First-principles data

1. cubic BAs, Ni<sub>B</sub>, net spin 2 μB at charge -1 and 1 μB at charge -2: HISS + one-dimensional multiphonon theory with HSE06 coupling (remark: from an extrapolated curve; such values missed their lab check badly, and real capture can be far faster) direct NMP electron capture cross section, 300 K, charge state -1 9.5e-19 cm²
2. amorphous SiO<sub>2</sub> surface with 4.1 OH groups per nm², band of the antisymmetric N-C stretch of CH2 bonded to C and N (mixed with the skeletal bend at CH2 bonded to two C; 2 modes per cell) at the reacting site after the step O-H* + SiMe3(NC4H8) → O-SiMe2(NC4H8)* + CH4, 1.5 nm² cell: r²SCAN+rVV10 (remark: such values missed their lab check in r2SCAN+rVV10; one small patch, and a learned potential made the glass; the product may have lower forms) ω<sub>harm</sub> (intensity-weighted mean) 1060 cm^-1
3. zincblende BN, nearest-neighbor O<sub>N</sub>–C<sub>B</sub> pair, charge +1, C3v symmetry: HSE06 at r²SCAN's lattice ⟨d(C–N)⟩ over 3 N neighbors of the defect C 1.446 angstrom, ⟨d(O–B)⟩ over 3 B neighbors of the defect O 1.530 angstrom
4. unpassivated MgO(100) surface, reaction H2S → SH* + H* (dissociative adsorption), 1.41 nm² cell: HSE06-D3(BJ)//r²SCAN+rVV10 (remark: not checked against measurements) adsorption energy before reaction (negative if bound) -0.49 eV, reaction energy relative to the separated reactants -0.82 eV
5. MoP (space group P-6m2), Li diffusing by the vacancy mechanism, on Mo's site, paired with a vacancy of Mo: optB86b-vdW on r²SCAN geometries (remark: the same calculation in r2SCAN missed its lab check; a structure wasn't relaxed in its final electronic state; a saddle isn't fully relaxed) extrinsic diffusion activation energy (fixed vacancy concentration) 3.78 eV
6. melt-quenched amorphous InGaZnO<sub>4</sub> (quench rate 3 K/ps), Ga atom (bonded to 4 O; 3.78 Å from the defect) at an O vacancy holding one H (charge -1; as H on metal; the missing O was bonded to 1 In, 1 Ga and 1 Zn; nearest metals Ga at 1.6 Å, In at 1.9 Å, Zn at 1.9 Å, Ga at 3.2 Å and In at 3.5 Å): r2SCAN (remark: not checked against measurements; a learned potential made the glass; metals trap two of the electrons, and in HSE06 such forms are almost never as stable as charge +1; includes a lasting rearrangement of the glass; without the cell's charged background, about 0.2 eV higher per unit of positive charge; with the core hole its sign may differ) initial-state chemical shift of the Ga 1s binding energy from its mean in the defect-free film 0.20 eV, initial-state Ga 1s core-level shift (CLS) from the same atom's binding energy in the pristine structure -0.01 eV
7. Ta-O bond breaking by HF<sub>2</sub>⁻(aq) in Ta<sub>2</sub>O<sub>5</sub> modeled as a TaO(OH)<sub>2</sub>-OTaO(OH)<sub>2</sub> cluster, 4 further explicit waters, etchant at 1 mol/L, an alternative to the lowest path found, a path on which the metal first binds the new group: ωB97M-V/SMD//B3LYP-D4 (remark: this method missed its lab check; rough, as a constrained structure stands in for a saddle; the metal has fewer neighbors than in many solids, so may react far more easily than its film; the metal may hold too few waters; ωB97M-V's barriers on metals are below measured ones; forms with a further bridge, which can be much lower, were left out) effective activation Gibbs energy at 25 °C (maximum rise above the lowest preceding minimum, reactants included) 66.7 kJ mol⁻¹
8. monoclinic HfO<sub>2</sub> (space group P2<sub>1</sub>/c), nearest-neighbor Ta<sub>Hf</sub>–Mg<sub>Hf</sub> pair, charge 0, spin 1/2, about C1 symmetry, nucleus: Mg with 6 O at 2.01 to 2.25 Å, part of the defect, 2.16 Å from the atom with the most spin: r²SCAN on HSE06 geometries (remark: this charge is never the stable one) ²⁵Mg quadrupolar coupling constant C<sub>Q</sub> 4.27 MHz, Voronoi spin population of the atom -0.004 electrons
9. AlP (F-43m) with C on 6.25% of the Al sites (1.5×10²¹ cm⁻³), periodic array of neutral dopants, at the undoped r2SCAN lattice, no spin-orbit coupling: TASK on r²SCAN geometries (remark: not checked against measurements) computed centre of gravity of the minority-spin impurity band in the band gap above the top of the valence band 2.13 eV, computed E<sub>bottom</sub>(in-gap impurity band, minority spin) − E<sub>VBM</sub> 1.93 eV, computed in-gap impurity band (IB) upper edge for minority spin (VBM = 0) 2.21 eV, minority-spin in-gap impurity band filling 3 %, degree of localisation on C of the minority-spin impurity band in the gap 25 %, contribution from the neighbours of C to the impurity band in the band gap (minority spin) 43 %
10. NiSi<sub>2</sub> (space group Fm-3m), H hopping between interstitial positions, no tunneling, under 1 bar of H2, as if the solution stayed dilute and no compound formed: r²SCAN + harmonic transition-state theory (remark: not checked against measurements; reaching this path from the most stable site may cost more) base-10 logarithm of the permeability in atoms per meter per second at 100 °C -6.7, base-10 logarithm of the permeability in atoms per meter per second at 400 °C 4.8, base-10 logarithm of the permeability in atoms per meter per second at 800 °C 10.2
11. ZnMgSe<sub>2</sub> (space group P-4m2), Ni<sub>Zn</sub>, an ordered alloy: HSE06 (remark: this method missed its lab check on levels) ZPL (h⁺ capture at q = -1) 2.24 eV, lattice reorganization energy λ (h⁺ capture, initial q = -1) 0.25 eV, average vibrational quantum for hole capture by a center of charge -1 33 meV, lower bound on the Huang–Rhys factor S for hole capture in charge state -1 7.6, classical hole capture barrier from the configuration coordinate diagram (initial charge -1) 4.01 eV, PL band maximum ħω_max for radiative capture of a VBM hole in charge state -1 1.99 eV
12. alpha-Al<sub>2</sub>O<sub>3</sub> (space group R-3c), nearest-neighbor La<sub>Al</sub>–F<sub>O</sub> pair, in its lowest form at each charge: HSE06 (remark: not checked against measurements) shift of the defect formation energy on -1.5% hydrostatic volume change, q = -1, Fermi level pinned at the valence band maximum 531 meV, shift of the defect formation energy on +1.5% hydrostatic volume change, q = -1, Fermi level pinned at the valence band maximum -525 meV, formation energy at +2% (001) biaxial strain relative to the unstrained crystal, charge state -1, Fermi level at the valence band maximum -1757 meV, change in defect formation energy at -1% strain under uniaxial stress along [100] for charge state -1, most favorable orientation, Fermi level at the VBM 229 meV, change in defect formation energy at +1% strain under uniaxial stress along [100] for charge state -1, most favorable orientation, Fermi level at the VBM -315 meV